We ran r2SCAN+D3(BJ) on a Sr_Mg center in γ-magnesium orthogermanate (on 1 of 8 sublattice sites) and found that its substitution energy is 2.24 eV.

When the (100) face of Sc-Zr-In compound ScZr₂In₃ in Cmmm, no. 65 (d_slab = 6.6 Å) is calculated with r2SCAN, the average nearest-neighbor distance ⟨d_NN⟩ is 3.104 angstrom, the film thickness measured between the outermost atomic centers is 4.667 angstrom and the shortest nearest-neighbor distance is 3.081 angstrom.

We ran LDA on a Sn_Ag⁰ center (12-fold site) in Ag-In-Sn compound Ag₅InSn in P4/mmm, no. 123 (28-atom simulation cell, with respect to the elemental phases) (remark: doubtful: it includes the strain energy of another functional's geometry) and found that its E_f is 0.25 eV.

We ran DD-RSH-CAM on P substituting for O (site 1 of 3) in WAlO4 in C2/m (4.17% P) (remark: doubtful: the result may owe much to the strain of another method's geometry) and found that its theoretical maximum gap around the Fermi energy is 1.560 eV and its theoretical energy gap between occupied and unoccupied states is 1.560 eV.

We ran PBEsol on the (100) surface of MgHg4STe4 in I-4m2 (9.1 Å film) and found that its surface energy is 0.19 J m-2.

When CrCoP (chromium cobalt phosphide) in Pnma, no. 62 is calculated with r2SCAN, the net magnetic moment μ is 1.15 μB/atom.

We ran PBEsol on a neutral Sr vacancy (13-fold site) in Sr4Zn in I4/mmm (25-atom cell, Zn-rich) and found that its E_f is 1.19 eV.

We ran r2SCAN+D3(BJ) on the (001) surface of Ga4SiO8 in C2/m (15.1 Å film) (remark: doubtful: it includes the strain energy of another functional's geometry) and found that its surface energy is 1.83 J m-2.

We ran LDA on a V_Sc⁰ center in La-Sc-Ga compound LaScGa₆ in P4/mmm, no. 123 (cell size N_atoms = 32) and found that its average DOS within approximately ±0.4 eV of the Fermi level is 0.465 states/eV per atom.

We ran r2SCAN on the (11-20) surface of MoCo3Si5 in P3m1 (3.8 Å film) and found that its average DOS within approximately ±0.2 eV of the Fermi level is 0.553 states/eV per atom.

We ran r2SCAN+SOC on a Hf_Nb center (next to 7 Mo and 1 Nb) in Nb-Mo compound Nb₉Mo₇ in Pm-3m, no. 221 (on 1 of 18 sublattice sites) and found that its average DOS within approximately ±0.4 eV of the Fermi level is 0.827 states/eV per atom.

When the (11-20) face of VCo₂NiSi₅ (vanadium cobalt nickel silicide) in P3m1, no. 156 (d_slab = 7.5 Å) is calculated with BEEF-vdW (remark: doubtful: it includes the strain energy of another functional's geometry), the surface energy is 1.89 J m-2.